First-principles data

Q: What does r2SCAN with HSE06 band edges give for PtIn2 on SiGe(001) (remark: this method failed its lab check)?
A: The n-SBH is 0.83 eV and the p-SBH is 0.21 eV.